When MgTiO3 (P4mm) (at 5 GPa) is calculated with PBE+U, the CBM effective mass is 0.50 m0.
We ran AM05 on Sn₂SiGeO₈ (Pmmm) (+1% biaxial strain in the (001) plane) and found that its CBM effective mass is 0.16 m0.
When alpha-cesium tin bromide (+2% uniaxial strain along [110]) is calculated with PBE+D3(BJ), the CBM effective mass is 0.11 m0.
We ran r²SCAN on barium manganite (R3m) (+4.5% biaxial strain in the (0001) plane) (remark: doubtful) and found that its CBM effective mass is 5.77 m0.
We ran GGA-PBEsol on PbBi₂ZrO₆ (R32) and found that its CBM effective mass is 3.02 m0.
We ran GGA-PBE on GaS (R3m) (+1.2% uniaxial strain along [0001]) and found that its CBM effective mass is 0.44 m0.
We ran GGA-PBE on BeCd2ZnSe4 (Pm) (+0.75% biaxial strain in the (100) plane) and found that its CBM effective mass is 0.11 m0.
When RbCs4I3Br2 (P4/mmm) is calculated with GGA-PBEsol, the CBM effective mass is 0.29 m0.
We ran LDA on Zr₅SiN₈ (R3̄m) (at 10 GPa) and found that its CBM effective mass is 0.30 m0.
We ran GGA-PBE on InGaAlP₃ (P3m1) and found that its CBM effective mass is 0.11 m0.
When NaLiCl₂ (P4/mmm) is calculated with GGA-PBE, the CBM effective mass is 0.43 m0.
When InAl3O6 (Cm) (+0.5% biaxial strain in the (001) plane) is calculated with GGA-PBE, the CBM effective mass is 0.33 m0.